NbAg (Cmme) by DFT (PBEsol) → volumetric mass density 9.814 g/cm^3, ⟨dNN⟩ 2.764 Å, unit-cell parameter a 3.435 Å, b lattice parameter 4.331 Å, unit cell dimension c 9.133 Å, mean bond length between the Nb site and its 14 nearest neighbours 2.996 Å
ScTaO4 (P21) by DFT (PBEsol) → volumetric mass density 7.455 g/cm^3, ⟨dNN⟩ 2.009 Å, unit-cell parameter a 4.994 Å, b lattice parameter 5.050 Å, unit cell dimension c 5.196 Å, β (conventional cell) 99.77 degrees
Cu₂AlGaO₄ (P-3m1, no. 164) by DFT (PBE) → volumetric mass density 5.533 g/cm^3, ⟨dNN⟩ 1.899 Å, unit-cell parameter a 2.946 Å, unit cell dimension c 11.49 Å, mean bond length between the Al site and its 6 nearest neighbours 1.950 Å
Ge2ZrTiO6 (P4mm) by DFT-LDA → volumetric mass density 5.066 g/cm^3, ⟨dNN⟩ 1.968 Å, unit-cell parameter a 3.826 Å, unit cell dimension c 8.518 Å, mean bond length between the Ge site and its 4 nearest neighbours 2.222 Å